single Ni adatom at a type-A step edge (square microfacet) of Ti(0001); transition-state theory on RPBE with PBEsol's prefactor (remark: the same calculation in r2SCAN+rVV10 missed its lab check on barriers); terrace site-to-site jump frequency per path at 25 °C 3e+09 s⁻¹; terrace site-to-site jump frequency per path at 100 °C 1.2e+10 s⁻¹; terrace site-to-site jump frequency per path at 250 °C 5.7e+10 s⁻¹; terrace site-to-site jump frequency per path at 400 °C 1.4e+11 s⁻¹
a single Fe adatom at an A step (with a square microfacet) of Ir(111); transition-state theory on RPBE with r2SCAN+rVV10's prefactor (remark: the same calculation in r2SCAN+rVV10 missed its lab check on barriers); terrace site-to-site jump frequency per path at 25 °C 2.8e+08 s⁻¹; terrace site-to-site jump frequency per path at 100 °C 1.8e+09 s⁻¹; terrace site-to-site jump frequency per path at 250 °C 1.5e+10 s⁻¹; terrace site-to-site jump frequency per path at 400 °C 5e+10 s⁻¹
stepped Rh(100) surface with a single Au adatom at a close-packed step; transition-state theory on RPBE with PBEsol's prefactor (remark: the same calculation in r2SCAN+rVV10 missed its lab check on barriers); terrace site-to-site jump frequency per path at 25 °C 20000 s⁻¹; terrace site-to-site jump frequency per path at 100 °C 800000 s⁻¹; terrace site-to-site jump frequency per path at 250 °C 5.5e+07 s⁻¹; terrace site-to-site jump frequency per path at 400 °C 5.7e+08 s⁻¹
stepped Au(100) surface with a single Fe adatom at a close-packed step; transition-state theory on r2SCAN+rVV10 (remark: this method missed its lab check on barriers); terrace site-to-site jump frequency per path at 25 °C 0.0013 s⁻¹; terrace site-to-site jump frequency per path at 100 °C 1.7 s⁻¹; terrace site-to-site jump frequency per path at 250 °C 6400 s⁻¹; terrace site-to-site jump frequency per path at 400 °C 610000 s⁻¹
a single Ru adatom at a B step (with a triangular microfacet) of Pd(111); transition-state theory on RPBE with PBEsol's prefactor (remark: the same calculation in r2SCAN+rVV10 missed its lab check on barriers; the adatom is metastable, as it's lower once it enters or rearranges the surface; the slab's magnetism may be an artefact); terrace site-to-site jump frequency per path at 25 °C 5.4e+10 s⁻¹; terrace site-to-site jump frequency per path at 100 °C 1.2e+11 s⁻¹
Mn/Ru(0001) (single adatom, B step, triangular microfacet); transition-state theory on RPBE with PBEsol's prefactor (remark: the same calculation in r2SCAN+rVV10 missed its lab check on barriers); terrace site-to-site jump frequency per path at 25 °C 5.2e+09 s⁻¹; terrace site-to-site jump frequency per path at 100 °C 1.8e+10 s⁻¹; terrace site-to-site jump frequency per path at 250 °C 7.4e+10 s⁻¹
stepped Ag(100) surface with a single Nb adatom at a close-packed step; transition-state theory on RPBE with r2SCAN+rVV10's prefactor (remark: the same calculation in r2SCAN+rVV10 missed its lab check on barriers; the adatom is metastable, as it's lower once it enters or rearranges the surface); terrace site-to-site jump frequency per path at 25 °C 440 s⁻¹; terrace site-to-site jump frequency per path at 100 °C 41000 s⁻¹; terrace site-to-site jump frequency per path at 250 °C 7.3e+06 s⁻¹; terrace site-to-site jump frequency per path at 400 °C 1.3e+08 s⁻¹
single Pd adatom at a type-A step edge (square microfacet) of Al(111); transition-state theory on RPBE with r2SCAN+rVV10's prefactor (remark: the same calculation in r2SCAN+rVV10 missed its lab check on barriers; the adatom is metastable, as it's lower once it enters or rearranges the surface); terrace site-to-site jump frequency per path at 25 °C 1.1e+11 s⁻¹